DFT results

Compound; Symmetry; Case; Theory; Remark; Result
Y2Pd2Ga3; C2/m; neutral Pd vacancy, 28-atom cell, from the pure elements; PBEsol; -; formation energy 2.1 eV
VPd2NiGe2; P21/m; (001)-oriented surface, film thickness 21.6 Å; r2SCAN; doubtful; work function 4.5 eV
Mg2Au3Ag3; Immm; -; BEEF-vdW; -; density of states within about 0.4 eV of the Fermi level 0.276 states/eV per atom
InAl3P2As2; P1; silicon at the phosphorus position (Si_P) (next to 3 Al and 1 In), 1 out of 12; HSE06; -; "calculated widest gap near the Fermi level 1.593 eV; calculated gap between filled and empty levels 0.000 eV"